{"compound": "HfCoNiSi2", "space_group": "Cccm", "method": "MACE-MPA-0 (machine-learned potential)", "bulk modulus [GPa]": 172}
{"compound": "3C-gallium phosphide", "method": "PET-OMAD-S+D3(BJ) (machine-learned potential)", "bulk modulus [GPa]": 84, "expt.": "bulk modulus 88.7 GPa (zincblende)"}
{"compound": "Ag", "space_group": "Fm-3m", "method": "DFT-PBE", "bulk modulus [GPa]": 92, "expt.": "bulk modulus 100 GPa (approximate value)"}
{"compound": "zinc-blende ZnS", "method": "CHGNet 0.3.0 (machine-learned potential)", "bulk modulus [GPa]": 56, "expt.": "bulk modulus 77.1 GPa (cubic)"}
{"compound": "MgVO2S", "space_group": "P4/mmm", "method": "MACE-MPA-0 (machine-learned potential)", "bulk modulus [GPa]": 88}
{"compound": "MgCdW2O8", "space_group": "P2", "method": "PET-OMat-S (machine-learned potential)", "bulk modulus [GPa]": 124}
{"compound": "Ta2Nb3N5", "space_group": "R-3m", "method": "PET-MAD-S 1.6 (machine-learned potential)", "bulk modulus [GPa]": 241}
{"compound": "GaAlO3", "space_group": "R-3", "method": "SevenNet-l3i5 (machine-learned potential)", "bulk modulus [GPa]": 212}
{"compound": "AgCd", "space_group": "Pm-3m", "method": "PET-OMat-S (machine-learned potential)", "bulk modulus [GPa]": 71}
{"compound": "LiBaBi", "space_group": "P-62m", "method": "SevenNet-0 (machine-learned potential)", "bulk modulus [GPa]": 25}
{"compound": "Co2ReGa", "space_group": "Fm-3m", "method": "DFT-PBEsol", "bulk modulus [GPa]": 242}
{"compound": "Cd4S3Te", "space_group": "Cm", "method": "PET-MAD-S 1.6 (machine-learned potential)", "bulk modulus [GPa]": 52}